Computed values

Calculations on tetragonal MgRh₃V₂ (space group No. 123) with PET-OMat-S (machine-learned potential) yield a VRH shear modulus G of 70.46 GPa, a Hill-averaged Young's modulus of 183.1 GPa, an elastic modulus C11 of 250.6 GPa, an elastic modulus C12 of 86.78 GPa, an elastic modulus C13 of 120.7 GPa and an elastic modulus C33 of 210.4 GPa.
With PET-MAD-S 1.6 (machine-learned potential), we obtain for Al5As3Sb2 (space group Imm2) a VRH shear modulus G of 34.57 GPa, a Hill-averaged Young's modulus of 86.93 GPa, a ν (Hill average) of 0.257, a hardness (Vickers, empirical estimate) of 5.221 GPa, a longitudinal wave speed c_L in a polycrystal of 5.180 km s⁻¹ and a transverse acoustic velocity v_T in polycrystalline form of 2.962 km s⁻¹.
Calculations on trigonal F₆SnSr (space group No. 149) with DFT-PBEsol yield a VRH shear modulus G of 12.55 GPa, a Hill-averaged Young's modulus of 32.37 GPa, an elastic modulus C11 of 29.90 GPa, an elastic modulus C12 of 16.55 GPa and an elastic modulus C13 of 24.99 GPa.
Calculations on rhombohedral Hg₅SeTe₄ (space group No. 160) with Stillinger-Weber (force field) yield a VRH shear modulus G of 15.06 GPa, a Hill-averaged Young's modulus of 40.54 GPa, an elastic modulus C11 of 66.12 GPa, an elastic modulus C12 of 34.21 GPa, an elastic modulus C13 of 31.60 GPa and an elastic modulus C33 of 68.30 GPa.
Calculations on monoclinic CdCuInS₃ (space group No. 8) with SevenNet-l3i5 (machine-learned potential) yield a VRH shear modulus G of 18.83 GPa, a Hill-averaged Young's modulus of 50.97 GPa, a ν (Hill average) of 0.353, a longitudinal wave speed c_L in a polycrystal of 4.245 km s⁻¹, a transverse acoustic velocity v_T in polycrystalline form of 2.022 km s⁻¹ and a Debye temperature from elastic constants of 237.2 K.
Calculations on ZnCN2 (space group R-3m) with PET-OMat-S (machine-learned potential) yield a VRH shear modulus G of 31.56 GPa, a Hill-averaged Young's modulus of 85.67 GPa, an elastic modulus C11 of 126.1 GPa, an elastic modulus C12 of 54.17 GPa, an elastic modulus C13 of 70.63 GPa and an elastic modulus C33 of 359.2 GPa.
Calculations on tetragonal Al₄CuGa₂Y (space group No. 123) with MACE-MPA-0 (machine-learned potential) yield a VRH shear modulus G of 47.13 GPa, a Hill-averaged Young's modulus of 120.5 GPa, an elastic modulus C11 of 154.9 GPa, an elastic modulus C12 of 50.04 GPa, an elastic modulus C13 of 69.60 GPa and an elastic modulus C33 of 129.0 GPa.
With GFN1-xTB (tight binding), we obtain for orthorhombic Al₄AsP₃ (space group No. 38) a VRH shear modulus G of 35.64 GPa, a Hill-averaged Young's modulus of 91.39 GPa, a ν (Hill average) of 0.282, a hardness (Vickers, empirical estimate) of 5.382 GPa, a longitudinal wave speed c_L in a polycrystal of 6.628 km s⁻¹ and a transverse acoustic velocity v_T in polycrystalline form of 3.652 km s⁻¹.